{"compound": "tetragonal ordered Ge₀.₂₅Si₀.₇₅", "space_group": "No. 115", "system": "C interstitial, ordered alloy, chemical potentials referenced to the elemental phases", "method": "rev-vdW-DF2 with HSE06 band edges", "remark": "a lower state may be missing; not checked against measurements", "defect formation energy E^f for a mid-gap Fermi level [eV]": 3.24, "defect charge state q (E_F at midgap) [e]": 0.00}
{"compound": "the gas-phase dissociative ionization e⁻ + SiMe2(OtBu) → SiMe(OtBu)⁺ + CH3 + 2 e⁻", "method": "ωB97M-V//ωB97X-D3(BJ)", "remark": "not checked against measurements", "thermodynamic energy threshold E_thr at 0 K [eV]": 9.69}
{"compound": "bare r-SnO₂(110) (r = rutile)", "system": "reaction Sn* + 4 HCOOH(g) → Sn vacancy holding 4 H + Sn(HCOO)4(g) at a top Sn atom (originally bonded to 5 O), 1.29 nm² surface cell", "method": "HSE06-D3(BJ)//r2SCAN+rVV10", "remark": "r2SCAN+rVV10 missed its lab check on which materials etch; sensitive to the slab's thickness; the last uptake includes an O atom's return to its site", "energy of the overall reaction per atom removed [eV]": -1.53}
{"compound": "thermal ALD of CoSi on Co/Si-terminated CoSi(100) using Co(acac)3 followed by SiH₂I₂", "system": "doses: 10 Pa for 2 s then 100 Pa for 10 s, with 5 s purges, acac: acetylacetonate", "method": "a mean-field microkinetic model on r2SCAN+rVV10//rev-vdW-DF2 (worse than guessing on published processes)", "remark": "this model missed its lab check; the model has no sink for the precursor's carbon, so any that stays limits growth; some by-products' volatility is assumed; the slab's lower magnetic state isn't used; no growth of CoSi, with solid SiO2 favoured; that may be false, as this functional puts deposition too far uphill", "net GPC (Co, 100 °C) [atoms/nm²]": 0.00, "net GPC (Si, 100 °C) [atoms/nm²]": 0.00, "net GPC (Co, 200 °C) [atoms/nm²]": 0.00, "net GPC (Si, 200 °C) [atoms/nm²]": 0.00}
{"compound": "amorphous Al₂O₃ surface with an OH density of 7.2 nm⁻²", "system": "reaction O-H* + MoCl5 → O-MoCl4* + HCl at a full inhibitor layer of methanethiol (bound by MeSH + OH* → CH3S* + H2O; 4.5 per nm²), in-plane cell area 1.11 nm², pressure of the gas 10 Pa", "method": "transition-state theory on HSE06-D3(BJ)//r2SCAN+rVV10", "remark": "not checked against measurements; one patch of a glass that a learned potential made; the slab has a lower form; with estimated vibrations", "log10 of the net rate per site in s⁻¹ at 250 °C, ignoring competing reactions": -8.3, "log10 of the net rate per site in s⁻¹ at 400 °C, ignoring competing reactions": -6.8, "log10 of the net rate per site in s⁻¹ at 550 °C, ignoring competing reactions": -6.0}
{"compound": "fcc Cu(111) / 4 atomic planes of fcc Ir(111) / fcc Cu(111) junction", "system": "films in order from the bottom, supercell of 13/12/13 surface cells, strained ≤ 2.1% to match, close-packed rows of each film at 16° then 16° to those of the film below, no misorientation between the two leads", "method": "r2SCAN meta-GGA", "remark": "an idealized interface", "lower copper net Bader charge per unit area [e/nm²]": 2.1, "Bader net charge per nm² of interface, Ir [e/nm²]": -4.2, "net Bader charge per unit area of the upper Cu [e/nm²]": 2.1}
{"compound": "substitutional N impurity at a lattice site 4.6 Å beneath the (110) surface of Ta", "system": "relaxed N position: off-site", "method": "RPBE on rescaled rev-vdW-DF2 geometries", "remark": "the same calculation in rev-vdW-DF2 missed its lab check on pure metals", "substitution energy of N for Ta (N referenced to gas-phase NH₃ minus 3/2 H₂, Ta to solid Ta) [eV]": 1.10}
{"compound": "bare m-HfO₂(001) surface", "system": "surface Hf atom (bonded to 6 O, and to O of the adsorbate; 1.1 Å below the adsorbate-free surface's top heavy atom) beside reacted acetylacetone (enol) (split into C5H7O2 (on Hf) and H (on O)), surface concentration Γ = 0.95 nm⁻²", "method": "PBEsol ΔSCF on r2SCAN+rVV10 geometries", "remark": "its lab check passed, but had no case like this; the surface is metastable, as it has a lower form; other products may be lower; less sure for a transition metal in a compound", "binding energy offset of the hafnium 4f7/2 photoemission peak from the substrate's own peak [eV]": -0.04}
{"compound": "elementary step *BOC(CF₃)(CHC(CF₃)(O)) → *hfac + *B over Rh(211)", "system": "hfac: hexafluoroacetylacetonate", "method": "RPBE//rev-vdW-DF2", "remark": "the barrier may be too low, as DFT didn't follow the whole path", "barrier height from the adsorbed reactant to the transition state [eV]": 1.00}
{"compound": "aqueous hydrolysis step [Ge(C₂H₃O₂)(OH)₄]⁻ + H₂O → [Ge(C₂H₃O₂)(OH)₅]²⁻ + H⁺", "system": "ligand, in any protonation state: acetate", "method": "LC-ωPBE-D3(BJ)/SMD//B3LYP-D4 with no outer waters and a literature proton hydration energy", "remark": "the same calculation in ωB97M-V/SMD missed its lab check; the method's mean absolute error on like measurements is 4.1 log units", "pK_a at 25 °C": 21.1}
{"compound": "amorphous InGaZnO₄ generated with a cooling rate of 3 K/ps", "system": "O atom (bonded to 2 In and 1 Zn; 1.82 Å from the defect) at interstitial H (charge -1; as a hydroxyl; nearest metals In at 2.5 Å, In at 2.5 Å, In at 2.7 Å, Zn at 2.8 Å and Zn at 2.8 Å)", "method": "LAK on r2SCAN geometries", "remark": "such values missed their lab check; a learned potential made the glass; it may ionize in a larger cell; metals trap two of the electrons, and in HSE06 such forms are almost never as stable as charge +1; includes a lasting rearrangement of the glass", "¹⁷O NMR quadrupolar coupling parameter C_Q [MHz]": 2.80}
{"compound": "trigonal niobium subcarbide", "space_group": "No. 164", "system": "structure optimized with r2SCAN", "method": "HSE06 hybrid DFT", "remark": "the lattice has imaginary phonons at 295 K in one or more functionals", "G/A (ballistic) across (0001) [×10¹⁵ S/m²]": 0.334, "G/A (ballistic) across (101̄0) [×10¹⁵ S/m²]": 0.303, "G/A (ballistic) across (112̄0) [×10¹⁵ S/m²]": 0.300, "G/A (ballistic) across (101̄1) [×10¹⁵ S/m²]": 0.317}
{"compound": "substitutional N at the O site in a-InGaZnO with In:Ga:Zn = 1:2:1", "system": "at an O position whose bonds measured 1.82 and 1.90 Å to Ga and 2.20 Å to In before the defect was introduced", "method": "HSE06 (relaxed in HSE06)", "remark": "a learned potential made the glass; not checked against measurements, and a related check on crystals missed; the RPA puts such levels lower in energy; one site in one model", "trap depth E_c − E_t (1+/1−) [eV]": 1.05}
{"compound": "gaseous NiO⁺", "system": "quartet, cation of: nickel monoxide", "method": "r2SCAN-D4//ωB97X-D3(BJ)", "remark": "the doublet is spin-contaminated, so the true gap may differ much", "electronic spin-state splitting E_doublet − E_quartet [eV]": 0.42}
{"compound": "*MoF₅ → *MoF₄ + *F on t-MoSi₂(112) (tetragonal phase, Si-terminated)", "method": "harmonic transition-state theory on optB88-vdW//rev-vdW-DF2", "remark": "the same calculation in rev-vdW-DF2 missed its lab check on barriers; further bonds break past the saddle", "log10 k_f(200 °C) in s⁻¹": 10.9, "log10 k_f(300 °C) in s⁻¹": 11.2, "log10 k_f(400 °C) in s⁻¹": 11.4, "log10 of the reverse rate constant in s⁻¹ at 300 °C, per site at unit coverages": 2.5, "log10 of the reaction probability per incident gas molecule at 300 °C": 0.0}
{"compound": "5-layer WSe₂ with AbA BcB AbA CaC AcA stacking", "system": "atomic planes listed from the bottom, A/B/C for anions and a/b/c for cations", "method": "DFT-LDA", "remark": "not checked against measurements", "unit-cell parameter frozen at the single-layer value [Å]": 3.252, "electrostatic potential difference (vacuum above minus vacuum below) [mV]": 64.6, "2D sheet polarization normal to the plane (positive toward the top) [pC/m]": 0.572}